Simulation summary

Ni/Ag(111) (single adatom, 3% biaxial compression); r²SCAN+rVV10; distance to the nearest Ag atom (at its lowest site) 2.54 Å; height above the clean surface's outermost atom (at its lowest site) 1.92 Å; Bader charge (at its lowest site) 0.14 e; magnitude of its Hirshfeld spin moment (at its lowest site) 1.10 μB; energy in the hcp hollow less that in the fcc hollow 0.006 eV